Computed values

Task: estimate the r2SCAN+U result for Sr4YTi5O15 in C2/m, no. 12.
Answer: states at the Fermi level per eV per atom of its element (Sr 4d) 0.023, states at the Fermi level per eV per atom of its element (Y 4d) 0.052, states at the Fermi level per eV per atom of its element (Ti 3d) 0.70 and states at the Fermi level per eV per atom of its element (O 2p) 0.013

Task: estimate the r2SCAN result for CaCuAgGe2 in I-4m2, no. 119.
Answer: states at the Fermi level per eV per atom of its element (Ca 3d) 0.22, states at the Fermi level per eV per atom of its element (Cu 3d) 0.13, states at the Fermi level per eV per atom of its element (Ag 4d) 0.083, states at the Fermi level per eV per atom of its element (Ge 4s) 0.037 and states at the Fermi level per eV per atom of its element (Ge 4p) 0.40